Simulation summary

formula	space group	case	method	remark	result
SrGe2I6	-	neutral germanium on the iodine site (Ge_I) (next to 1 Ge and 2 Sr) in a sheet, cell size N_atoms = 27	r²SCAN	-	net spin magnetization integrated over the cell 3 μ_B; maximum local spin moment 0.848 μ_B
Hf2ZrSnSe8	P2/m	P substituting for Se (site 2 of 4), 1 in 16	HSE06+D3(BJ)	doubtful: it includes the strain energy of another functional's geometry	substitution energy 2.4 eV